Computed values

## polar orthorhombic (Pca21) HfO$_2$ with Ba on 3.12% of the cation sites and W on 3.12% of the cation sites, σ = 0, Hf$_{30}$BaWO$_{64}$ SQS (one configuration), homogeneous P reversal through Pbcm, O anions traversing the metal planes
HSE06 on r2SCAN+rVV10 geometries results
theoretical energy band gap (at the transition state): 3.57 eV

## cubic Sc$_2$O$_3$ (space group Ia$\bar{3}$, #206), Mn substituting for Sc, 8a site, 6-fold coordinated by O, average neighbour distance 2.12 Å, at the chemical potentials giving the lowest formation energy, μ_Mn = -2.97 eV and μ_Sc = -7.13 eV referenced to the elements
r2SCAN with HSE06 band edges results
remark: a lower state may be missing; an unsure finite-size correction; not checked against measurements
formation energy (charge +4, Fermi level at VBM): -1.50 eV

## ordered Hf$_{0.5}$Zr$_{0.5}$O$_2$ (space group Pc, #7), Sb substituting for Hf, net spin moment: 0 μB for charge -3, 1 μB for charge -4, metastable defect configuration for charge -4
DFT-r2SCAN results
remark: one charge is never the lowest (negative U); the same atoms are lower as another defect; one charge would lose its carrier to a band; the host also self-traps holes; such energies were too low in their lab check
vertical emission energy for radiative hole capture at charge state -4: 3.30 eV

## (110)-oriented Si with an otherwise H-saturated surface, reaction Ge2H5* + H* → GeH2* + GeH4(g) (elimination from an adsorbed fragment; the group's GeH3 leaves with the other site's H, and its Ge atom bonds to that site) at two bonded surface atoms (Ge-Ge2H5 and Ge-H), simulation cell of area 1.25 nm²
r2SCAN+rVV10 results
remark: the saddle may be that of another motion
ΔZPE of the activation barrier: -0.07 eV

## amorphous In-Ga-Zn oxide (In:Ga:Zn = 1:4:1), O atom (bonded to 1 In, 1 Ga and 1 Zn at 1.83 to 2.05 Å), defect-free, quenched sample 8
DFT-r2SCAN results
remark: such values missed their lab check; a learned potential made the glass
¹⁷O C_Q: 4.90 MHz
η (EFG): 0.84

## Bi at the Σ9 (114)[1-10] symmetric tilt grain boundary in fcc Cu, one solute atom per 1.08 nm²
RPBE results
remark: only its sign in r2SCAN was checked against measurements
ΔW$_{sep}$ per solute atom (Rice-Wang), as-cleaved solute site, negative for embrittlement: -1.04 eV

## single Zn adatom at a densely packed step edge of Nb(110)
transition-state theory on RPBE with PBEsol's prefactor results
remark: the same calculation in r2SCAN+rVV10 missed its lab check on barriers; the slab's magnetism may be an artefact; only a scale, as the barrier is under 3 kT
intralayer hop rate per path on the terrace, 250 °C: 1.5e+11 s⁻¹
intralayer hop rate per path on the terrace, 400 °C: 2.5e+11 s⁻¹

## cubic AlN (space group F$\bar{4}$3m, #216), under uniaxial tension along [100], all other stress components relaxed
DFT-r2SCAN results
remark: past the first instability in r2SCAN
true stress at 37.5% tensile strain: 94.1 GPa
true stress at 40% tensile strain: 96.3 GPa
true stress at 42.5% tensile strain: 97.7 GPa
true stress at 45% tensile strain: 98.5 GPa
true stress at 47.5% tensile strain: 98.4 GPa
true stress at 50% tensile strain: 97.6 GPa

## a 5-atom Mg cluster on Ru(0001), with a full layer of H in fcc hollows, lowest heaped or upright form
r2SCAN+rVV10 results
minimum Mg–Mg distance within the cluster: 2.80 Å
shortest adsorbate–H(surface) distance: 1.94 Å
net Hirshfeld spin moment of the cluster: 0.0 μ_B
E$_{adh}$, frozen free-cluster reference (positive = bound): 6.89 eV

## sulfur substituting for copper at the coincidence interface between Al-terminated θ-CuAl$_2$(001) and Ta-terminated WC-type TaN(0001), areal solute density 1/1.08 nm⁻², commensurate 3:15 surface cells, θ = 15°, ε(TaN) = 0.1%, -3.7%
DFT-r2SCAN results
remark: not checked against measurements; an idealized interface, with no sites tried inside the TaN; the solute relaxes over 1 Å off that site
segregation energy from its most stable form, off the lattice sites beside an empty Cu site, in bulk CuAl2 (negative if bound) (most stable site): -1.40 eV

## aqueous cleavage of the Si-Ge bond of Si(OH)2-Ge on an edge of a ten-atom cage cut from silicon and capped with H, as on a (100) face, with Si elsewhere (a cluster model of SiGe) by HF, 1 M etchant, 3 more waters treated explicitly, associative channel
B3LYP-D4/C-PCM results
remark: this method missed its lab check; ωB97M-V's barriers for Ge and SiGe are far above those from measured etch rates
Gibbs free energy at 25 °C of the upper point relative to the lower point (points taken from the ωB97M-V barrier): 63.4 kJ mol⁻¹

## gaseous MoOCl(NEtMe), name: chloro(ethylmethylamido)oxomolybdenum
G0W0@ωB97X-D3(BJ)//ωB97X-D3(BJ) results
remark: not checked against measurements; a ground state's spin is unsure
BE of occupied level 25 (levels counted from the highest, degeneracies grouped): 27.6 eV
BE of occupied level 26 (levels counted from the highest, degeneracies grouped): 28.2 eV